Simulation summary

elementary step Al(CH3)2(ads) + CuCl(ads) → Al(CH3)2Cl(ads) + Cu(ads) on θ-CuAl2(101) (Al/Cu termination) by r²SCAN+rVV10//rev-vdW-DF2 (remark: the same calculation in rev-vdW-DF2 missed its lab check; the saddle is only one stage's, and another may be higher; DFT didn't follow the whole path; the top lies below the separated reactants or products) -> transition-state energy relative to the separately adsorbed reactants -0.03 eV
surface step Ir(acac)3* + H* → Ir(acac)2* + Hacac* on the iridium (100) surface, Hacac: acetylacetone (enol), acac: acetylacetonate by optB88-vdW//rev-vdW-DF2 (remark: the same calculation in rev-vdW-DF2 missed its lab check; only an estimate, as no saddle converged) -> transition-state energy relative to the separately adsorbed reactants 2.27 eV
reaction Al(CH3CH(CH2)CH3)2* + Ni(tmeda)Cl2* → Al(CH3CH(CH2)CH3)2Cl* + Ni(tmeda)Cl* on Al-terminated NiAl(100), tmeda: tetramethylethylenediamine by rev-vdW-DF2 (remark: this method missed its lab check; the saddle has no imaginary mode on a rigid slab; the barrier may be far too high, as the path may not begin at the reactant's lowest pose) -> transition-state energy relative to the separately adsorbed reactants 1.03 eV
reaction Ru(CH2CHCH2)2(cod)* + O* → Ru(CH2CHCH2)(CH2CCH2)(cod)* + OH* on Ru(0001) precovered with 7.5 O per nm², 1.59 nm² cell, cod: 1,5-cyclooctadiene by optB88-vdW//rev-vdW-DF2 (remark: the same calculation in rev-vdW-DF2 missed its lab check on clean surfaces' barriers) -> transition-state energy relative to the separately adsorbed reactants 1.63 eV
the reaction RhH(CO)4* + H* → Rh(CO)4* + H2* on Rh(111) precovered with 9.9 H per nm², 1.01 nm² cell by RPBE//rev-vdW-DF2 (remark: an adsorbed state may be short-lived; it may split as it lands; the path may rise further; only an estimate, as no saddle converged) -> transition-state energy relative to the separately adsorbed reactants 0.58 eV
reaction of adsorbed MoF6 with adsorbed B to give adsorbed MoF5 and adsorbed BF on Mo(110) pre-covered with 23.2 B atoms per nm², 1.12 nm² cell by RPBE//rev-vdW-DF2 (remark: the path's real top is probably higher; only an estimate, as no saddle converged; the top lies below the separated reactants or products) -> transition-state energy relative to the separately adsorbed reactants -0.06 eV
reaction Ru(Cp)* + H* → Ru* + CpH* on Al/Ru-terminated RuAl(110) by r²SCAN+rVV10//rev-vdW-DF2 (remark: the same calculation in rev-vdW-DF2 missed its lab check; only an estimate, as no saddle converged; the slab's lower magnetic state isn't used) -> transition-state energy relative to the separately adsorbed reactants 2.51 eV
reaction MoBr4* + SiH3* → MoBr3* + SiH3Br* on Mo/Si-terminated tetragonal MoSi2(110) by optB88-vdW//rev-vdW-DF2 (remark: the same calculation in rev-vdW-DF2 missed its lab check) -> transition-state energy relative to the separately adsorbed reactants 0.68 eV
reaction Cu(C2H5)* + H* → Cu* + C2H6* on Al/Cu-terminated η2-CuAl(001) (axes b < c < a) by rev-vdW-DF2 (remark: this method missed its lab check; a lower minimum lies just before the saddle) -> transition-state energy relative to the separately adsorbed reactants 1.06 eV
conversion of adsorbed CH2CHO and adsorbed oxygen into adsorbed CH2CO and adsorbed OH on Pt(111) by r²SCAN+rVV10//rev-vdW-DF2 (remark: the same calculation in rev-vdW-DF2 missed its lab check) -> transition-state energy relative to the separately adsorbed reactants 1.37 eV
reaction Hf(CH3O)(MeCp)2(CH3)(NH2)* + H* → Hf(CH3O)(MeCp)2(NH2)* + CH4* on Hf/N-terminated HfN(100) by RPBE//rev-vdW-DF2 (remark: a lower path, on which other bonds change too, may exist; further bonds break past the saddle) -> transition-state energy relative to the separately adsorbed reactants 1.69 eV
reaction ZrI4* + AlCl3* → AlCl3I* + ZrI3* on Al-terminated D023-ZrAl3(110) by optB88-vdW//rev-vdW-DF2 (remark: the same calculation in rev-vdW-DF2 missed its lab check) -> transition-state energy relative to the separately adsorbed reactants 1.91 eV
the reaction TiCl4* + SiI3* → TiCl3* + SiClI3* on Si/Ti-terminated C54-TiSi2(131) (axes a < b < c) by optB88-vdW//rev-vdW-DF2 (remark: the same calculation in rev-vdW-DF2 missed its lab check; the saddle has no imaginary mode on a rigid slab; close to its periodic image, so may depend on the cell's size; a much lower path may exist; a reactant or product has no intact minimum; further bonds break past the saddle) -> transition-state energy relative to the separately adsorbed reactants 1.45 eV